Simulation summary

According to r²SCAN+rVV10, a W atom (in C8H20N3W; bonded to 3 N, and to N of the surface) of the adsorbed product of the step N-W(NtBu)2(NMe2)* + NH3 → N-W(NtBu)2(NH2)* + HNMe2 (earlier: W(NtBu)2(NMe2)2 binds at N-H and loses NMe2 as HNMe2) on (0001)-oriented β-Si3N4 with surface concentrations of 6.0 × 10¹⁴ NH2/cm² and 6.0 × 10¹⁴ NH/cm² (0.67 nm⁻² coverage) (remark: the product may have lower forms) has a smallest bonded W–N distance of 1.75 Å, a longest W-N bond distance of 1.96 Å, a W–N bond length to the surface of 1.96 Å and a perpendicular height above the outermost heavy atom of the adsorbate-free substrate of 1.9 Å.
According to r²SCAN+rVV10, a W atom (in C8H18N2W; bonded to 2 N, and to 2 O of the surface) of the adsorbed product of the step O-H* + O-W(NtBu)2(NMe2)* → (O)2W(NtBu)2* + HNMe2 (earlier: W(NtBu)2(NMe2)2 binds at O-H and loses NMe2 as HNMe2) on amorphous InGaZnO4 with 6.9 OH per nm² (coverage 0.86 per nm²) (remark: one small patch, and a learned potential made the glass; the surface is metastable, as it has a lower form; the product may have lower forms) has a smallest bonded W–N distance of 1.75 Å, a longest W-N bond distance of 1.94 Å, a minimum W–O bond distance to the substrate of 1.76 Å, a distance from W to the farthest surface O atom bonded to it of 1.87 Å and a perpendicular height above the outermost heavy atom of the adsorbate-free substrate of 0.1 Å.